First-principles data

With r2SCAN+U, we obtain for La2MnRhO6 (space group C2/m) a mean Bader basin volume (La) of 17.6 Å³, a mean Bader basin volume (Mn) of 7.5 Å³, a mean Bader basin volume (Rh) of 11.5 Å³ and a mean Bader basin volume (O) of 11.5 Å³.
Calculations on Y4GeSe3 (space group I4/mmm) with r²SCAN yield a mean Bader basin volume (Y) of 16.1 Å³, a mean Bader basin volume (Ge) of 34.9 Å³ and a mean Bader basin volume (Se) of 31.9 Å³.
With r²SCAN, we obtain for CuPt4Se8 (space group F-43m) a mean Bader basin volume (Cu) of 16.5 Å³, a mean Bader basin volume (Pt) of 17.7 Å³ and a mean Bader basin volume (Se) of 24.8 Å³.
With r²SCAN, we obtain for Sc6AgTe2 (space group P-62m) a mean Bader basin volume (Sc) of 15.2 Å³, a mean Bader basin volume (Ag) of 37.2 Å³ and a mean Bader basin volume (Te) of 37.7 Å³.
With r2SCAN+rVV10, we obtain for TlSrCdBr5 (space group C2/c) a mean Bader basin volume (Tl) of 34.7 Å³, a mean Bader basin volume (Sr) of 19.6 Å³, a mean Bader basin volume (Cd) of 21.3 Å³ and a mean Bader basin volume (Br) of 42.6 Å³.
With r²SCAN, we obtain for BaCu2Ge2 (space group I4/mmm) a mean Bader basin volume (Ba) of 24.5 Å³, a mean Bader basin volume (Cu) of 15.8 Å³ and a mean Bader basin volume (Ge) of 22.2 Å³.
With r²SCAN, we obtain for BaCoNiGe2 (space group I-4m2) a mean Bader basin volume (Ba) of 26.3 Å³, a mean Bader basin volume (Co) of 14.8 Å³, a mean Bader basin volume (Ni) of 15.1 Å³ and a mean Bader basin volume (Ge) of 22.6 Å³.
Calculations on Pb(HF2)2 (space group Fddd) with r²SCAN yield a mean Bader basin volume (Pb) of 20.6 Å³, a mean Bader basin volume (H) of 0.9 Å³ and a mean Bader basin volume (F) of 16.9 Å³.
With r²SCAN, we obtain for CaPd4Zn2In (space group R-3m) a mean Bader basin volume (Ca) of 11.4 Å³, a mean Bader basin volume (Pd) of 19.4 Å³, a mean Bader basin volume (Zn) of 13.8 Å³ and a mean Bader basin volume (In) of 15.2 Å³.
Calculations on WPt6Ga (space group P4/mmm) with r²SCAN yield a mean Bader basin volume (W) of 12.4 Å³, a mean Bader basin volume (Pt) of 16.3 Å³ and a mean Bader basin volume (Ga) of 11.0 Å³.
Calculations on CdPa2O6 (space group Immm) with r²SCAN yield a mean Bader basin volume (Cd) of 13.6 Å³, a mean Bader basin volume (Pa) of 15.0 Å³ and a mean Bader basin volume (O) of 12.2 Å³.
With r2SCAN+rVV10, we obtain for Na2PbHf2Te6 (space group C2/m) a mean Bader basin volume (Na) of 10.1 Å³, a mean Bader basin volume (Pb) of 26.3 Å³, a mean Bader basin volume (Hf) of 15.2 Å³ and a mean Bader basin volume (Te) of 45.3 Å³.